Cu₂Mg₂Ba₃As₄ (P3̄m1) was studied in PET-OMat-S+D3(BJ) (machine-learned potential), where its lowest zone-centre optic mode frequency (negative when imaginary) equals 47.61 cm-1. Ba2AgAuO4 (C2/m) (on the lattice of Sr2AgAuO4) was studied in r²SCAN, where its lowest zone-centre optic mode frequency (negative when imaginary) equals 23.86 cm-1, its average high-frequency dielectric constant equals 5.564 and its zero-frequency electronic refractive index (directional average) equals 2.359. In4Co4BiSb3 (P-43m) was studied in r²SCAN, where its lowest zone-centre optic mode frequency (negative when imaginary) equals 61.30 cm-1. Al₂GaInN₄ (C2/m) was studied in PBE0, where its lowest zone-centre optic mode frequency (negative when imaginary) equals 148.2 cm-1. Si3C (P-3m1) (+3% uniaxial strain along [11-20], other dimensions held) was studied in HSE, where its lowest zone-centre optic mode frequency (negative when imaginary) equals 78.79 cm-1. MgCd3Te4 (P3m1) (+1% uniaxial strain along [1-100]) was studied in GGA-PBEsol, where its lowest zone-centre optic mode frequency (negative when imaginary) equals 23.17 cm-1. Within GGA-PBEsol, CaAgO2 (P4/mmm) is found to have a lowest zone-centre optic mode frequency (negative when imaginary) of -63.95 cm-1. AlIn₅As₆ (Pmm2) was studied in PET-OMAD-S (machine-learned potential), where its lowest zone-centre optic mode frequency (negative when imaginary) equals 39.26 cm-1, its direction-averaged lattice contribution to the thermal conductivity at room temperature equals 10.30 W/(m K) and its average lattice thermal conductivity of the isotopically pure crystal at room temperature equals 10.32 W/(m K). Within r²SCAN, V₃NbTi₄Si₄ (I4̄2m) is found to have a lowest zone-centre optic mode frequency (negative when imaginary) of 128.6 cm-1. Within GGA-PBEsol, In₃Au₆Nb₂Ta (Cmmm) is found to have a lowest zone-centre optic mode frequency (negative when imaginary) of 63.19 cm-1. 4H-silver (P6₃/mmc) was studied in r²SCAN, where its lowest zone-centre optic mode frequency (negative when imaginary) equals 49.53 cm-1. Within r²SCAN, AlIn₂YN₄ (Cmmm) is found to have a lowest zone-centre optic mode frequency (negative when imaginary) of 67.18 cm-1. Within LDA, Ga₃Ca (Pm3̄m) is found to have a lowest zone-centre optic mode frequency (negative when imaginary) of 82.11 cm-1. Within Stillinger-Weber (force field), Hg₄SSeTe₂ (I4̄2m) is found to have a lowest zone-centre optic mode frequency (negative when imaginary) of 59.27 cm-1. CuFr₅O₂Te (P4/mmm) (biaxial ε∥ = -2%, (110) plane) was studied in HSE, where its lowest zone-centre optic mode frequency (negative when imaginary) equals 24.84 cm-1. Al₃PdIr₂ (P4/mmm) was studied in GGA-PBEsol, where its lowest zone-centre optic mode frequency (negative when imaginary) equals 82.65 cm-1, its ρab (phonon-limited, 300 K) equals 7.486 μΩ-cm, its c-axis resistivity due to electron-phonon scattering at room temperature equals 5.479 μΩ-cm, its dimensionless electron–phonon coupling λel-ph equals 0.234 and its mean free path of electrons at room temperature equals 35.46 nm. Within r²SCAN, Ru₃Nb₂La (P4/mmm) is found to have a lowest zone-centre optic mode frequency (negative when imaginary) of 59.08 cm-1. Within HSEsol, LiZrSe2 (P-3m1) (+1.5% uniaxial strain along [0001], other dimensions held) is found to have a lowest zone-centre optic mode frequency (negative when imaginary) of 147.3 cm-1. AlAg₄ (Immm) was studied in HSE, where its lowest zone-centre optic mode frequency (negative when imaginary) equals 55.51 cm-1. Within PET-OMat-S (machine-learned potential), Ga₃AlAs₂Bi₂ (P3m1) (remark: metallic, and in good metals electrons carry most of the heat; the lattice part leaves out scattering by electrons, so may be too high) is found to have a lowest zone-centre optic mode frequency (negative when imaginary) of 24.19 cm-1, a direction-averaged lattice contribution to the thermal conductivity at room temperature of 2.825 W/(m K), a 300 K lattice thermal conductivity (LTC) transverse to the c axis of 3.567 W/(m K), a c-axis lattice thermal conductivity at room temperature of 1.340 W/(m K) and an average lattice thermal conductivity of the isotopically pure crystal at room temperature of 2.834 W/(m K). CuZn₂ (P4/nmm) (biaxial ε∥ = -2.4%, (001) plane) was studied in r²SCAN, where its lowest zone-centre optic mode frequency (negative when imaginary) equals 74.89 cm-1. SnCeO₄ (P4/mmm) (-4.5% biaxial strain in (001), no Poisson relaxation) was studied in HISS, where its lowest zone-centre optic mode frequency (negative when imaginary) equals -292.1 cm-1. AlInO₃ (C2/m) was studied in rVV10, where its lowest zone-centre optic mode frequency (negative when imaginary) equals 96.45 cm-1. Within r²SCAN, KTO (KTaO₃) (Pm3̄m) (ε_[110] = +1.5%, uniaxial) is found to have a lowest zone-centre optic mode frequency (negative when imaginary) of -79.80 cm-1.